First-principles data

Calculations on the reaction [C4H9S]* + RuCpEt(CO)2 → [C4H9S]Ru(C5H5)Et(CO)* + CO (RuCpEt(CO)2 = dicarbonyl(cyclopentadienyl)(ethyl)ruthenium) at a full inhibitor layer of butanethiol (bound by BuSH → C4H9S* + ½ H2; 5.6 per nm²) on pristine TiN(100) (1.78 nm² periodic slab model) with r2SCAN+rVV10 (remark: not checked against measurements; from a constrained structure, not a true saddle; its electronic state is in doubt; the reference layer relaxed to a lower form) yield an activation energy E$_{a}$ referenced to the adsorbed state of 5.30 eV.